{"compound": "orthorhombic Sr3Fe2O5", "space_group": "Immm", "system": "(010) facet, thickness t = 3.8 Å", "method": "r2SCAN", "magnetic moment [μB/atom]": 0.80}
{"compound": "rhombohedral MnCoSn2O6", "space_group": "R3", "method": "rSCAN", "remark": "not the ground state", "magnetic moment [μB/atom]": 0.80}
{"compound": "FeCoNi", "space_group": "I4mm", "system": "(100) surface, 4.9 Å film", "method": "PBEsol", "magnetic moment [μB/atom]": 1.71}
{"compound": "tetragonal Fe2CoMn", "space_group": "P4/mmm", "system": "(110) facet, thickness t = 7.8 Å", "method": "r2SCAN", "magnetic moment [μB/atom]": 2.59}
{"compound": "FeCoO4", "space_group": "P2/m", "method": "PBE+D3(BJ)", "magnetic moment [μB/atom]": 0.50}
{"compound": "Mn3Fe3Sb2P", "space_group": "P-6", "method": "r2SCAN", "magnetic moment [μB/atom]": 1.68}
{"compound": "L10 NiPt", "space_group": "P4/mmm", "system": "(110) surface, 5.8 Å film", "method": "PBE", "magnetic moment [μB/atom]": 0.59}
{"compound": "monoclinic BiVSe4", "space_group": "P2/m", "method": "PBE+D3(BJ)", "remark": "doubtful: the cell's symmetry or starting geometry may have kept it from a lower structure", "magnetic moment [μB/atom]": 0.07}
{"compound": "ZnO", "system": "(10-10) film, about 11 Å thick, with Ni for the outermost Zn", "method": "optB88-vdW", "magnetic moment [μB/atom]": 0.25}
{"compound": "NaFeO2", "space_group": "R-3m", "system": "(11-20) surface, 7.1 Å film", "method": "r2SCAN", "magnetic moment [μB/atom]": 1.15}
{"compound": "CoAg", "system": "(11-20) surface slab, approximately 8 Å thick, with Al on the outermost Ag sites", "method": "RPBE", "magnetic moment [μB/atom]": 0.82}
{"compound": "FeSb2", "system": "(010) surface slab, approximately 13 Å thick, with P on the outermost Sb sites", "method": "LDA", "magnetic moment [μB/atom]": 0.18}
{"compound": "orthorhombic FeOCl", "space_group": "Pmmn", "system": "2D form, 2 ML", "method": "optB88-vdW", "remark": "not the ground state", "magnetic moment [μB/atom]": 1.41}
{"compound": "MnFe6", "space_group": "C2/m", "system": "(100) surface, 13.1 Å film", "method": "r2SCAN", "magnetic moment [μB/atom]": 2.35}
{"compound": "FeCo2", "system": "(0001) surface slab, ~12 Å slab cut parallel to {111} of the cubic parent structure, with Pd occupying the outermost Co sites", "method": "PBE", "magnetic moment [μB/atom]": 1.51}
{"compound": "LiCoF4", "space_group": "P21/c", "system": "(010) surface, 9.6 Å film", "method": "PBE+U", "remark": "not the ground state", "magnetic moment [μB/atom]": 0.67}
{"compound": "tetragonal Fe2CuPdN", "space_group": "P4/mmm", "method": "PBE", "magnetic moment [μB/atom]": 1.10}
{"compound": "orthorhombic MoFe2B4", "space_group": "Immm", "method": "PBEsol", "magnetic moment [μB/atom]": 0.19}
{"compound": "Heusler FeCo2In", "system": "(110) facet, thickness t = 6.2 Å", "method": "PBEsol", "magnetic moment [μB/atom]": 1.30}
{"compound": "tetragonal VCo3", "space_group": "I4/mmm", "system": "(100) facet, thickness t = 6.9 Å", "method": "LDA", "remark": "doubtful", "magnetic moment [μB/atom]": 0.42}
{"compound": "NiAs-type CrSb", "system": "(10-10) facet, thickness t = 10.4 Å", "method": "r2SCAN", "remark": "doubtful: a reported test of magnetic order or of stability may not show what is said of it", "magnetic moment [μB/atom]": 1.54}
{"compound": "B2 VFe", "system": "(110) facet, thickness t = 12.0 Å", "method": "r2SCAN+rVV10", "remark": "doubtful", "magnetic moment [μB/atom]": 0.28}
{"compound": "CoFe", "system": "(010) surface slab, film thickness ~10 Å, {110}-oriented with respect to the parent cubic axes", "method": "LDA", "magnetic moment [μB/atom]": 2.18}
{"compound": "tetragonal Mn2FeNi", "space_group": "P4/mmm", "system": "(110) facet, thickness t = 8.0 Å", "method": "r2SCAN", "magnetic moment [μB/atom]": 2.65}